CdCl6Mg3Zn2 (C2/m, No. 12) by PET-OMat-S (machine-learned potential) (remark: doubtful: the cell and its end members may not have kept one structure) → mixing energy relative to MgCdCl2 and MgZnCl2 in the R-3m structure -1.858 meV atom⁻¹